Computed values

DFT (r2SCAN) predicts that Li2Ge2Te3 (space group R-3m, No. 166) has a shear modulus μ of 28 GPa and a Young's modulus of elasticity of 69 GPa.

DFT (r2SCAN) predicts that ScHf2ZrC3N (space group R3m) has a shear modulus μ of 174 GPa and a Young's modulus of elasticity of 415 GPa.

DFT (r2SCAN) predicts that K2GeH2 (space group P-1, No. 2) has a shear modulus μ of 4 GPa and a Young's modulus of elasticity of 9 GPa.

DFT (r2SCAN) predicts that PtAu3 (space group R-3m, No. 166) has a shear modulus μ of 32 GPa and a Young's modulus of elasticity of 90 GPa.

DFT (r2SCAN) gives Cu2ZnSiTe3S (space group Cm, No. 8) a shear modulus μ of 30 GPa and a Young's modulus of elasticity of 77 GPa.

DFT (r2SCAN) gives Ru4TlSb9Te3 (space group R3, No. 146) a shear modulus μ of 64 GPa and a Young's modulus of elasticity of 158 GPa.

DFT (r2SCAN) predicts that Pd5Au7 (space group Imm2) has a shear modulus μ of 42 GPa and a Young's modulus of elasticity of 117 GPa.

DFT (r2SCAN) predicts that BeSiP2 (space group I-42d) has a shear modulus μ of 76 GPa and a Young's modulus of elasticity of 183 GPa.